Calculated properties

At the r2SCAN level, trititanium aluminide (P63/mmc, hexagonal) (under +1.2% shear between [0001] and [1-100]) shows a lowest optical phonon frequency at Γ (imaginary shown as negative) of 155.3 cm-1. At the PBE level, 2H-silver (uniaxially strained by +1% along [0001], zero transverse strain) shows a lowest optical phonon frequency at Γ (imaginary shown as negative) of 62.33 cm-1. At the GFN1-xTB (tight binding) level, C1 Ge3 (P63mc, hexagonal) shows a lowest optical phonon frequency at Γ (imaginary shown as negative) of 42.38 cm-1. According to PBE, La1 Y1 (P-6m2, hexagonal) (at p = 2 GPa) has a lowest optical phonon frequency at Γ (imaginary shown as negative) of 53.72 cm-1. At the PET-OMAD-S (machine-learned potential) level, Hf3 N8 Si3 (R-3m, rhombohedral) shows a lowest optical phonon frequency at Γ (imaginary shown as negative) of -36.85 cm-1. According to PET-OMat-S (machine-learned potential), titanium orthosilicate (Cmmm, orthorhombic) (-2.25% equibiaxial strain in (010), other strain components zero) has a lowest optical phonon frequency at Γ (imaginary shown as negative) of 126.3 cm-1. According to PET-OMat-S (machine-learned potential), chromium(III) telluride (R-3, rhombohedral) has a lowest optical phonon frequency at Γ (imaginary shown as negative) of 77.14 cm-1. At the PET-OMat-S (machine-learned potential) level, Fe6CoNi (Amm2) shows a lowest optical phonon frequency at Γ (imaginary shown as negative) of 142.7 cm-1.